{"formula": "AlAsBi4In4", "sg": "R3m, No. 160", "xc": "r2SCAN", "remark": "without LO-TO splitting", "ω_max(Γ) [cm^-1]": 276}
{"formula": "MgRuO4Cl", "sg": "C2/m", "xc": "r2SCAN", "crystal density [g/cm^3]": 3.079, "⟨d_NN⟩ [Å]": 1.870, "lattice constant b [Å]": 6.949, "lattice parameter c [Å]": 8.919, "average distance from Cl to its 2 nearest neighbors [Å]": 2.413}
{"formula": "ordered In0.75Ga0.25N", "sg": "Pm, No. 6", "xc": "GFN1-xTB (tight binding)", "remark": "without LO-TO splitting", "ω_max(Γ) [cm^-1]": 446}
{"formula": "Ga2GeN4Zn", "sg": "I-4, No. 82", "xc": "LDA", "average volume per atom [Å3/atom]": 11}
{"formula": "C2GaGeZr4", "sg": "P-6m2, No. 187", "case": "fixed Zr4GaSnC2 cell", "xc": "PBEsol", "electron-phonon resistivity at 300 K [micro-ohm cm]": 40}
{"formula": "I2SSr4Te", "sg": "P2/m, No. 10", "xc": "PET-OMat-S (machine-learned potential)", "lowest optical phonon frequency at Γ (imaginary shown as negative) [cm^-1]": 49.76}
{"formula": "Cu2O2Sr", "sg": "I4_1/amd, No. 141", "case": "(001) plane strained biaxially by +0.5%", "xc": "r2SCAN", "lowest optical phonon frequency at Γ (imaginary shown as negative) [cm^-1]": 54.64, "average κ_L at 300 K [W/m·K]": 2.691, "phonon thermal conductivity perpendicular to the c-axis at 300 K [W/m·K]": 2.515, "lattice thermal conductivity κ_L along c at 300 K [W/m·K]": 3.042, "orientation-averaged phonon thermal conductivity at 300 K for isotopically pure material [W/m·K]": 2.706}
{"formula": "AlO6ScW", "sg": "P-31c, No. 163", "xc": "HSE06+BSE", "E_b^exc of the direct-exciton ground state [eV]": 0.819, "E_opt (first bright exciton) [eV]": 3.618, "index of refraction n at a wavelength of 589 nm accounting for electron-hole attraction": 2.289}
{"formula": "ordered AlP0.5As0.25Sb0.25", "sg": "R3m, No. 160", "case": "(0001) plane strained biaxially by -1.5%", "xc": "PBEsol", "strain energy per atom [meV atom⁻¹]": 5.172, "⟨σ_∥⟩ (tension positive) [GPa]": -2.366}
{"formula": "ordered Cs0.5Rb0.5LiTe", "sg": "P4mm, No. 99", "xc": "r²SCAN+D3(BJ)-ATM", "remark": "without LO-TO splitting", "ω_max(Γ) [cm^-1]": 319}
{"formula": "ordered Mg0.5Cd0.5Te", "sg": "R3m, No. 160", "xc": "MS0", "theoretical VBM–CBM gap [eV]": 1.7}
{"formula": "La3SnO", "sg": "Pm-3m", "xc": "LDA", "K_0 [GPa]": 81}